Calculated properties

Q: What does harmonic transition-state theory on r2SCAN+rVV10//rev-vdW-DF2 give for the reaction MoO(NH2)(OH)* → MoO(NH)(OH)* + H* on Mo/N-terminated β-Mo2N(001) (remark: the same calculation in rev-vdW-DF2 missed its lab check on barriers; the program warned about an electronic state)?
A: The log10(k$_f$/s⁻¹) at 200 °C is -1.5, the log10(k$_f$/s⁻¹) at 300 °C is 1.1, the log10(k$_f$/s⁻¹) at 400 °C is 3.0 and the log10 of the reverse rate constant in s⁻¹ at 300 °C, per site at unit coverages is 0.5.

Q: What does r2SCAN+rVV10 give for a free-standing (110) film of 8 cation layers cut from monoclinic (P21/c) HfO2 (with 3 × (O replaced by 2 F) on each face per 38 Å² cell) (remark: not checked against measurements)?
A: The E$_{surf}$ (mean of both faces, relative to the crystal and free HF and H2O at 0 K) is -0.66 J/m², the E − E$_{ref}$ (ref.: bulk monoclinic P21/c with isolated HF and H$_2$O at 0 K) is -196.2 meV per cation, the surface reaction energy for HF on the bare film, per O swapped for 2 F with H$_2$O eliminated (negative if downhill) is -2.021 eV, the vacuum-level difference ΔE$_{vac}$ between the two sides (absolute value) is 0.00 eV and the Δ(E$_{vac}$ − E$_{VBM}$) relative to the bare film (bulk VBM, mean of the two faces) is 3.74 eV.

Task: estimate the LDA result for a (111)-oriented SrTiO$_3$/CaTiO$_3$ perovskite superlattice (alternating 2 and 2 cation layers, zero stress, space group P$\bar{1}$, pseudocubic axes with a ≤ b ≤ c) (remark: the same calculation in PBEsol on the r2SCAN+rVV10 structure missed its lab check).
Answer: electronic contribution to the permittivity along a 6.34, high-frequency dielectric constant along b 6.31 and c-axis electronic dielectric constant 6.32

Task: estimate the LDA result for perovskite SrTiO3 with 4 Ca for Sr in 8 formula units (one quasi-random cell, (001) film at 0% biaxial strain, space group Pm, pseudocubic axes a ≤ b) (remark: the same calculation in PBEsol on the r2SCAN+rVV10 structure missed its lab check; for one orientation of the dopants).
Answer: electronic contribution to the permittivity along a 5.83, high-frequency dielectric constant along b 6.14 and c-axis electronic dielectric constant 6.20

Task: estimate the PBEsol (partly with r2SCAN force constants) + T-matrix and Boltzmann transport result for a Mg-for-In substitution in ZnInGaO$_4$ (R3m) (ordered structure, charge state -1, phonon-carrier scattering neglected, defect concentration 1×10²⁰ cm⁻³, directionally averaged) (remark: the same calculation in r2SCAN missed its lab check on dopants that give free carriers; the defect's scattering is probably a little low; the real, disordered material conducts heat much less well; probably a little high, from the phonon mesh).
Answer: decrease in the lattice contribution to the thermal conductivity at room temperature 7.9 % and increase in inverse thermal conductivity at room temperature 3.7 m K/kW

Q: What does binary-encounter-Bethe (BEB) theory on Hartree-Fock orbitals with an ωB97M-V threshold give for gaseous SiH2(NMe3) (name: dihydrido(trimethylamine)silicon) (remark: not checked against measurements)?
A: The total ionisation cross section σ$_{ion}$ for 8 eV electrons is 0.365 Å², the total ionisation cross section σ$_{ion}$ for 10 eV electrons is 1.31 Å², the total ionisation cross section σ$_{ion}$ for 12 eV electrons is 2.20 Å², the total ionisation cross section σ$_{ion}$ for 15 eV electrons is 3.67 Å², the total ionisation cross section σ$_{ion}$ for 20 eV electrons is 6.73 Å² and the total ionisation cross section σ$_{ion}$ for 30 eV electrons is 11.2 Å².

Q: What does HSE06 on r2SCAN geometries give for a Ga atom (neighbours O at 1.83, 1.88 and 1.90 Å; H at 1.84 Å; nearest metal Ga at 2.75 Å; 1.64 Å from the defect) at an O vacancy holding one H (charge 0; as H on metal; the missing O was bonded to 3 Ga; nearest metals Ga at 1.6 Å, Ga at 1.9 Å, Ga at 2.1 Å, Ga at 3.6 Å and Ga at 3.6 Å) in amorphous GaZnO_x (Ga/Zn = 2/1) (remark: a learned potential made the glass; this form is never the stable one in HSE06)?
A: The l = 0 component of the spin population in the atom's PAW augmentation sphere is 0.053 electrons, the p-orbital spin population in the atom's PAW sphere is 0.054 electrons and the d spin density integrated over the atom's PAW sphere is 0.013 electrons.

Q: What does LAK on r2SCAN geometries give for an In atom (with a share of the trapped electrons; neighbours O at 2.17, 2.24, 2.24 and 2.30 Å; nearest metal Zn at 2.71 Å; 3.9 Å from the defect) at interstitial H (charge -1; as a hydroxyl; nearest metals In at 2.6 Å, Zn at 2.7 Å, In at 2.7 Å, In at 2.7 Å and In at 2.8 Å) in amorphous In-Ga-Zn-O (In:Ga:Zn = 2:1:2) (remark: such values missed their lab check, which had only other elements; a learned potential made the glass; it may ionize in a larger cell; metals trap two of the electrons, and in HSE06 such forms are almost never as stable as charge +1; includes a lasting rearrangement of the glass)?
A: The QCC C_Q for In-115 is -277 MHz and the quadrupolar asymmetry parameter η$_Q$ is 0.45.

Q: What does optB88-vdW on rev-vdW-DF2 geometries give for an ordered monolayer of the thiol C4H10S (R-SH → RS* + ½ H2, R = butyl) on clean copper (100) surface (grafting density 5.26 molecules/nm², 2 per simulation cell) (remark: not checked against measurements; noisy by about 0.05 eV)?
A: The Φ$_{bare}$ is 4.83 eV.

Task: estimate the r2SCAN+rVV10 + harmonic transition-state theory on rescaled r2SCAN geometries and vibrations result for migration of the F interstitial in TiAl$_3$ (I4/mmm) (along the fastest axis, parallel to the (001) plane, HF and H$_2$ partial pressures of 1 bar each, dilute-solution approximation, compound formation neglected) (remark: not checked against measurements).
Answer: log10 permeability in atoms/(m·s) at 100 °C -1.7, log10 permeability in atoms/(m·s) at 400 °C 6.8 and log10 permeability in atoms/(m·s) at 800 °C 10.9

Q: What does B3LYP-D4/C-PCM give for the first transition state (TS1) along the pathway by which H$_3$PO$_4$ breaks the Hf–O bond of Hf(OH)$_3$-OHf(OH)$_3$ (a cluster representing HfO$_2$) in water (3 further explicit waters, etchant at 1 mol/L, a path on which the metal first binds the new group; at this point: Hf-O forms)?
A: The Hf–O distance to the leaving group is 2.180 Å, the imaginary frequency (absolute value) is 74 cm^-1, the Hf-O distance (forming bond) is 2.984 Å and the attack angle relative to the bond to the leaving group is 78 deg.

Task: estimate the r2SCAN+rVV10 result for the etch step (*Ge)2(*GeH)SiH + HF(g) → (*Ge)(*GeH)SiHF + *GeH (HF breaking the Si-Ge back bond) on Si0.5Ge0.5(100)-(2×1), with one H on each dimer atom (at the Si that starts bonded to H at 1.49, Ge at 2.38, Ge at 2.39 and Ge at 2.45 Å, whose 2.39 Å bond breaks, 1.22 nm² cell) (remark: one random arrangement of the alloy).
Answer: zero-point energy term ΔZPE in the reaction barrier from the adsorbed state -0.08 eV, zero-point energy correction to the TS energy with respect to the isolated reactants -0.04 eV, change in zero-point energy upon adsorption, before reaction 0.04 eV and ZPE(product) − ZPE(separated reactants) 0.02 eV

Q: What does ωB97M-V//ωB97X-D3(BJ) give for the gas-phase dissociation AlMe3(NHMe2)⁺ → AlMe3⁺ + HNMe2 (remark: not checked against measurements)?
A: The 0 K dissociation energy is 2.20 eV.

Task: estimate the optB88-vdW//rev-vdW-DF2 result for CH$_3$CH(CH$_2$)CH$_3$* on Al/Sc-terminated Al$_3$Sc(111) precovered with 13.8 Al*/nm² (1.16 nm² of surface per periodic cell) (remark: the same calculation in rev-vdW-DF2 missed its lab check on clean surfaces).
Answer: formation energy w.r.t. CH$_4$(g) + H$_2$(g) 2.12 eV and ΔΔE_ads vs. clean surface (positive = weaker binding) 0.11 eV

Task: estimate the PBEsol result for polar Pca2₁ ZrO$_2$ containing Ca on 3.12% of cation sites together with compensating O-site vacancies on 1.56% of O sites (0 GPa, one Zr$_{31}$CaO$_{63}$ quasirandom supercell, spatially uniform +P to −P switching, cross-plane oxygen motion through Pbcm) (remark: the same calculation in r2SCAN+rVV10 missed its lab check; real films switch at far lower fields).
Answer: intrinsic coercive field for forward switching, from the steepest slope of the energy path 15.2 MV/cm and intrinsic coercive field from max. dE/dP along the path, backward switching 15.3 MV/cm

Q: What does B3LYP-D4/C-PCM with no outer waters give for [HfCl$_5$(H$_2$O)]⁻ dissolved in water (oct., spin mult. 1)?
A: The distance from the most positive H to its bonded O atom is 0.972 Å, the zero-point energy (ZPE) is 76.5 kJ/mol and the CN of Hf is 6.